DFT results

MnFe₂S₄ in No. 82 by r2SCAN → magnetization M 0.7 μ_B/atom
NiPd₃Au₇ in No. 8 by PBEsol (remark: the magnetic order is undecided) → magnetization M 0.0 μ_B/atom
CaLaO₂ in No. 141 by r2SCAN → magnetization M 0.0 μ_B/atom
MgAl₂Se₄ in No. 111 by r²SCAN+rVV10 → magnetization M 0.0 μ_B/atom
MoCrGa₈ in No. 221 by r2SCAN (remark: the magnetic order is undecided) → magnetization M 0.0 μ_B/atom
ScRuN in No. 72 by r2SCAN → magnetization M 0.0 μ_B/atom
Ba₂HfOS₃ in No. 62 by r2SCAN → magnetization M 0.0 μ_B/atom
Zn₂GaO₃(NO₃) in No. 61 by r²SCAN+rVV10 → magnetization M 0.0 μ_B/atom
YInTiO₅ in No. 115 by r2SCAN → magnetization M 0.0 μ_B/atom
CrRuSi₂ in No. 4 by r2SCAN → magnetization M 0.0 μ_B/atom
Ir₂Si₃ in No. 14 by r2SCAN → magnetization M 0.0 μ_B/atom
Bi in R-3c by r²SCAN+rVV10 → magnetization M 0.0 μ_B/atom